Simulation summary

DD-RSH-CAM predicts that Y on the Sr site (Y_Sr) in CaFe2O4-type SrY2O4 (remark: further charges may be stable) has an emission width at 300 K (hole capture at charge 0) of 0.70 eV.

r2SCAN+rVV10 predicts that a self-trapped hole in C16H6O8Pb2 [C2/m] (remark: no self-trapped carrier was found) has a trapping energy of 0.00 eV.